| Crystal | Space group | Case | experiment | Theory | Remark | Work function [eV] |
|---|---|---|---|---|---|---|
| Cr4Ru | - | (100) film, about 10 Å thick ({210} on the underlying cubic axes), with Ta for the outermost Cr | - | BEEF-vdW | doubtful | 4.22 |
| MgY$_2$Au | P4/mmm, tetragonal | (110) surface plane, 10.4-Å-thick slab | - | HSE06 | - | 3.62 |
| CaCo$_4$As$_2$ | - | film, in (100) orientation,, film thickness ~14 Å, plane indexed on the ordered lattice, P replacing the outermost As atoms | - | PBEsol | - | 4.51 |
| GaAl$_3$N$_3$Sb | P3m1, trigonal | 2D sheet, 2-layer slab | - | rVV10 | doubtful: the differences between the cells may be largely numerical noise or rounding | 4.66 |
| CoPt$_2$Pd | P4/mmm, tetragonal | (110) surface plane, 7.6-Å-thick slab | - | r2SCAN | - | 5.12 |
| CaLa$_2$Pd$_2$ | P4/mbm, tetragonal | (100) surface plane, 11.9-Å-thick slab | - | PBEsol | - | 2.84 |
| AgIn$_5$ | - | film, in (010) orientation,, thickness ~13 Å, Pb replacing the outermost In atoms | - | HSE06 | - | 3.64 |
| Ge6SiC | R3m | (11-20) surface, 9.5 Å film | - | rev-vdW-DF2 | - | 4.34 |
| Mn3FeNi2 | P4/mmm | (110) surface, 6.0 Å film | - | PBEsol | doubtful | 4.76 |
| BaCaPt | P4/nmm, tetragonal | (100) surface plane, 11.8-Å-thick slab | - | HSE03 | - | 2.62 |
| SrMgAg$_2$Zn$_2$ | P$\bar{3}$m1, trigonal | (11$\bar{2}$0) surface plane, 4.5-Å-thick slab | - | r2SCAN | - | 3.60 |
| USb | Fm$\bar{3}$m, cubic | (001) surface plane, 18.3-Å-thick slab | - | LDA | - | 4.24 |
| MnSb$_2$O$_6$ | P$\bar{3}$1m, trigonal | (11$\bar{2}$0) surface plane, 10.4-Å-thick slab | - | PBEsol | - | 5.85 |
| CaCu$_2$As$_2$ | P4/nmm, tetragonal | (100) surface plane, 4.1-Å-thick slab | - | HSEsol | - | 4.37 |
| Ca$_4$AuAgN$_2$ | Amm2, orthorhombic | (010) surface plane, 5.3-Å-thick slab | - | LDA | - | 2.49 |
| Ni$_5$GeAs$_2$ | Immm, orthorhombic | (001) surface plane, 5.6-Å-thick slab | - | PBEsol | - | 5.02 |
| Sc$_2$Zn | Pnma, orthorhombic | (100) surface plane, 12.3-Å-thick slab | - | r2SCAN | - | 2.93 |
| Hf$_2$Ni$_2$Sn | P4$_2$/mnm, tetragonal | (100) surface plane, 14.0-Å-thick slab | - | HSE03 | - | 3.80 |
| Sc$_5$Co$_4$Sn | P4/mmm, tetragonal | (110) surface plane, 6.5-Å-thick slab | - | PBEsol | - | 3.94 |
| YHfCu$_4$ | P4/mmm, tetragonal | (110) surface plane, 9.4-Å-thick slab | - | AM05 | - | 3.23 |
| MgHfPt$_2$Sb$_2$ | I$\bar{4}$2d, tetragonal | (110) surface plane, 6.7-Å-thick slab | - | SCAN+rVV10 | - | 4.42 |
| IrPdGe$_2$ | Pmn2$_1$, orthorhombic | (010) surface plane, 11.1-Å-thick slab | - | HSE06 | - | 4.66 |
| ScAuGa | P6$_3$/mmc, hexagonal | (11$\bar{2}$0) surface plane, 8.8-Å-thick slab | - | r2SCAN | - | 4.45 |
| Ta$_2$W$_2$S$_7$Se | Cm, monoclinic | 2D sheet, 2-layer slab | - | rVV10 | doubtful | 5.82 |
| ScCoC$_2$ | P4/nmm, tetragonal | (100) surface plane, 5.0-Å-thick slab | - | LDA | - | 3.91 |
| Ca2NiCuSn4 | Amm2 | (010) surface, 6.5 Å film | - | BEEF-vdW | - | 3.96 |
| Bi$_3$SeS$_3$ | P2$_1$/m, monoclinic | (010) surface plane, 9.6-Å-thick slab | - | rev-vdW-DF2 | - | 4.26 |
| BaSrCuGe | R3m, rhombohedral | (11$\bar{2}$0) surface plane, 4.3-Å-thick slab | - | PBEsol | - | 2.61 |
| ε-FeSi-type NiSi | - | (001) surface plane, 4.5-Å-thick slab | NiSi (Pnma): work function 4.84 eV | PBEsol | - | 4.82 |
| Pd$_2$Cu$_2$Sn | C2/m, monoclinic | (001) surface plane, 13.6-Å-thick slab | - | r2SCAN | - | 4.39 |
| Cr$_2$FeAl | F$\bar{4}$3m, cubic | (110) surface plane, 6.0-Å-thick slab | - | PBEsol | doubtful | 4.89 |
| Zr4GeSi | P4/mcc | (101) surface, 8.3 Å film | - | r2SCAN+SOC | - | 3.34 |